Crystal & Space group & Method & Remark & Highest zone-center phonon frequency [cm⁻¹] \\
\hline
RbPbI3 (rubidium triiodoplumbate) & No. 63 & GGA-PBEsol & without LO-TO splitting & 108 \\
InScN2 & No. 156 & PET-OMat-S (machine-learned potential) & without LO-TO splitting & 557 \\